DFT results

Compound  Space group  System  measured  Method  Remark  Result
calcium molybdate  #63  -  CaMoO4 (powellite, I41/a): density = 4.34 g/cm³  DFT (PBEsol)  -  crystal density 3.829 g/cm³; mean nearest-neighbour (NN) spacing 1.860 Å; lattice constant a 7.330 Å; cell parameter along the b axis 6.494 Å; lattice parameter c 7.290 Å; Ca-site bond length averaged over the 8 nearest neighbours 2.492 Å
zinc sulfide  #156  -  ZnS (sphalerite, F-43m): band gap = 3.54 eV (298 K)  hybrid DFT (HSE06)  -  theoretical minimum direct energy gap 3.324 eV
ScTlGeF6  #149  -  -  GLLB-SC  doubtful  electron effective mass m* 2.45 m0
K2BaSnI6  R3  -  -  SCAN0  -  cell volume per atom 48.5 A^3/atom
LaRu3B2  P6/mmm  -  -  hybrid DFT (HSE06)  -  theoretical E_gap 0.00 eV
Ga2SeSTe  #9  -  -  DFT (r2SCAN)  -  lattice constant a 10.26 Å; cell parameter along the b axis 10.21 Å; lattice parameter c 7.218 Å; crystal density 4.553 g/cm³; mean nearest-neighbour (NN) spacing 2.388 Å; lattice parameter β (conventional cell) 133.2 degrees
CaNi2InZn2  #164  -  -  HSE03  -  lowest zone-centre optic mode frequency (negative when imaginary) 89.65 cm⁻¹
Ca2Bi2O7  #12  -  -  DFT (r2SCAN)  -  crystal density 5.282 g/cm³; mean nearest-neighbour (NN) spacing 2.050 Å; cell parameter along the b axis 9.968 Å; lattice parameter c 5.525 Å; lattice parameter β (conventional cell) 100.8 degrees; Bi-site bond length averaged over the 4 nearest neighbours 2.010 Å
HfPbS3Te  #156  -  -  rev-vdW-DF2  -  density of states within about 0.2 eV of the Fermi energy 0.391 states/eV per atom
BeAg2SnTe3Se  P1  -  -  DFT (r2SCAN)  -  cell volume per atom 28.8 A^3/atom
ScPt2Ag  #123  -  -  r2SCAN+rVV10  -  density of states within about 0.4 eV of the Fermi energy 0.177 states/eV per atom
CoNiCuAl2  #156  sheared by +4.5% between the [0001] and [1-100] axes  -  hybrid DFT (HSE06)  without LO-TO splitting  ω_max(Γ) 397 cm⁻¹